Simulation summary

crystal  space group  method  result
orthorhombic Ga<sub>3</sub>Rh<sub>2</sub>Sc  Cmcm, #63  r2SCAN  n(Ga 4p) per atom summed over filled states 2.1; barycentre of the filled part of the Ga 4p band referenced to the Fermi energy -3.72 eV
monoclinic InNiSe<sub>3</sub>Ta  P2<sub>1</sub>/m, #11  r2SCAN  n(Ni 3d) per atom summed over filled states 8.8; barycentre of the filled part of the Ni 3d band referenced to the Fermi energy -2.13 eV; n(In 5s) per atom summed over filled states 1.8; barycentre of the filled part of the In 5s band referenced to the Fermi energy -4.19 eV; n(In 5p) per atom summed over filled states 1.0; n(Ta 5d) per atom summed over filled states 3.9
orthorhombic La<sub>3</sub>SiTe<sub>2</sub>  Fddd, #70  r2SCAN+rVV10  n(Te 5s) per atom summed over filled states 1.6; barycentre of the filled part of the Te 5s band referenced to the Fermi energy -11.85 eV; n(Te 5p) per atom summed over filled states 4.4; barycentre of the filled part of the Te 5p band referenced to the Fermi energy -3.58 eV
rhombohedral Cd<sub>3</sub>F<sub>12</sub>Rb<sub>2</sub>Sc  R-3m, #166  r2SCAN  n(Rb 4p) per atom summed over filled states 6.0; barycentre of the filled part of the Rb 4p band referenced to the Fermi energy -8.06 eV; n(Cd 4d) per atom summed over filled states 9.9; barycentre of the filled part of the Cd 4d band referenced to the Fermi energy -5.02 eV; n(Sc 3d) per atom summed over filled states 1.0; barycentre of the filled part of the Sc 3d band referenced to the Fermi energy -2.29 eV
orthorhombic CsF<sub>4</sub>Np  Pnma, #62  r2SCAN+U  n(Cs 5p) per atom summed over filled states 5.9; VBM-referenced center of mass of the occupied Cs 5p partial DOS -8.80 eV; n(Np 6d) per atom summed over filled states 0.9; VBM-referenced center of mass of the occupied Np 6d partial DOS -6.18 eV; n(Np 5f) per atom summed over filled states 4.1; VBM-referenced center of mass of the occupied Np 5f partial DOS -0.18 eV
V12WSn3  Pmmm  r2SCAN  n(V 3d) per atom summed over filled states 4.0; barycentre of the filled part of the V 3d band referenced to the Fermi energy -1.44 eV; n(W 5d) per atom summed over filled states 5.1; barycentre of the filled part of the W 5d band referenced to the Fermi energy -2.30 eV; n(Sn 5s) per atom summed over filled states 1.3; barycentre of the filled part of the Sn 5s band referenced to the Fermi energy -8.56 eV
tetragonal Al<sub>6</sub>AuSr  P4/mmm, #123  r2SCAN  n(Au 5d) per atom summed over filled states 9.5; barycentre of the filled part of the Au 5d band referenced to the Fermi energy -6.45 eV; n(Al 3p) per atom summed over filled states 2.4; barycentre of the filled part of the Al 3p band referenced to the Fermi energy -3.34 eV
cubic AgAu<sub>4</sub>La  F-43m, #216  r2SCAN  n(La 5d) per atom summed over filled states 2.3; barycentre of the filled part of the La 5d band referenced to the Fermi energy -3.13 eV; n(La 4f) per atom summed over filled states 0.2; barycentre of the filled part of the La 4f band referenced to the Fermi energy -2.81 eV; n(Ag 4d) per atom summed over filled states 9.9; barycentre of the filled part of the Ag 4d band referenced to the Fermi energy -4.58 eV
BaLa5S8  I-4  r2SCAN  n(Ba 5p) per atom summed over filled states 5.9; barycentre of the filled part of the Ba 5p band referenced to the Fermi energy -14.24 eV; n(La 5d) per atom summed over filled states 1.8; n(La 4f) per atom summed over filled states 0.2; barycentre of the filled part of the La 4f band referenced to the Fermi energy -3.38 eV; n(S 3p) per atom summed over filled states 4.7
tetragonal MoRhTa<sub>4</sub>  P4/mmm, #123  r2SCAN  n(Ta 5d) per atom summed over filled states 3.9; barycentre of the filled part of the Ta 5d band referenced to the Fermi energy -2.46 eV; n(Mo 4d) per atom summed over filled states 5.3; barycentre of the filled part of the Mo 4d band referenced to the Fermi energy -2.16 eV; n(Rh 4d) per atom summed over filled states 8.2; barycentre of the filled part of the Rh 4d band referenced to the Fermi energy -3.71 eV
monoclinic Ba<sub>6</sub>Cl<sub>3</sub>N<sub>2</sub>Rh  C2/m, #12  r2SCAN+rVV10  n(Cl 3p) per atom summed over filled states 5.7; VBM-referenced center of mass of the occupied Cl 3p partial DOS -4.64 eV
cubic Cu<sub>4</sub>Se<sub>3</sub>  Fd-3m, #227  r2SCAN  n(Cu 3d) per atom summed over filled states 9.7; barycentre of the filled part of the Cu 3d band referenced to the Fermi energy -2.25 eV; n(Se 4p) per atom summed over filled states 4.9; barycentre of the filled part of the Se 4p band referenced to the Fermi energy -3.66 eV